Crystal; Space group; Method; Current spin polarization P (majority minus minority) [%]; Minimum plasma energy ħω_p over all directions [eV]; Plasma frequency maximized over polarization directions [eV]; ρλ product [10⁻¹⁶ Ω m²]; Best-axis ρλ product [10⁻¹⁶ Ω m²]; ρ × λ (worst-case axis) [10⁻¹⁶ Ω m²]
tetragonal LaCo2Ge2; I4/mmm; r2SCAN meta-GGA; 0.00; 2.85; 3.53; 17.3; 13.9; 19.7
orthorhombic CaCu2Al5; Immm; r2SCAN meta-GGA; 0.00; 4.59; 6.18; 16.1; 12.0; 19.7
cubic Laves phase TmAl2; -; r2SCAN meta-GGA; 0.00; 4.00; 4.00; 15.2; 15.2; 15.2
rhombohedral NdU2Ni9; R-3m; r2SCAN meta-GGA; 0.00; 1.55; 1.84; 27.1; 22.0; 30.7
orthorhombic FeCo6Ga5; Cmmm; r2SCAN meta-GGA; 0.00; 1.27; 4.76; 16.4; 10.0; 105.0
orthorhombic LaCu3Al2; Cmmm; r2SCAN meta-GGA; 0.00; 4.60; 5.41; 13.1; 10.9; 14.6
SrIr2Al5; Immm; r2SCAN meta-GGA; 0.00; 4.05; 5.61; 14.4; 10.2; 18.3
Gd2MgIr2; Immm; r2SCAN meta-GGA; 0.00; 2.84; 3.87; 19.2; 14.6; 29.7
hexagonal PaFeAl; P-62m; r2SCAN meta-GGA; 35; 2.21; 3.14; 19.1; 13.1; 24.8
tetragonal MnCuAl2; P4/mmm; r2SCAN meta-GGA; 0.00; 4.46; 4.71; 14.5; 14.3; 14.8
tetragonal MnCo8; I4/mmm; r2SCAN meta-GGA; 71; 6.11; 6.15; 9.2; 7.1; 10.8
tetragonal LaZn2Al2; I4/mmm; r2SCAN meta-GGA; 0.00; 3.78; 5.17; 17.6; 15.8; 22.7
tetragonal MnCo5Ga2; I4/mmm; r2SCAN meta-GGA; 75; 4.69; 5.02; 13.6; 12.9; 15.2
tetragonal Sr2CuAl7; P4mm; r2SCAN meta-GGA; 0.00; 1.91; 4.77; 22.7; 17.0; 69.3
orthorhombic LiIr3; Imm2; r2SCAN meta-GGA; 0.00; 4.78; 7.77; 7.7; 5.5; 11.0
orthorhombic LaAl5; Cmcm; r2SCAN meta-GGA; 0.00; 3.11; 4.97; 17.3; 13.4; 26.7